First-principles data

Formula & System & Method & Remark & Core-level W 4f7/2 binding energy (from the Fermi level, calibrated to one measured line) [eV] & Core-level W 4f7/2 binding-energy shift (relative to the substrate's own line) [eV] \\
\hline
clean W(110) surface & surface W atom (bonded to 10 W, and to Al of the adsorbate; level with the adsorbate-free surface's top heavy atom; one of 2 alike) beside the adsorbed product of the step AlMe2(OiPr) → AlMe(OiPr)* + Me*, coverage 0.88 × 10¹⁴ cm⁻² & PBEsol ΔSCF on r2SCAN+rVV10 geometries & its lab check passed, but had no case like this; the product may have lower forms & 30.99 & -0.40 \\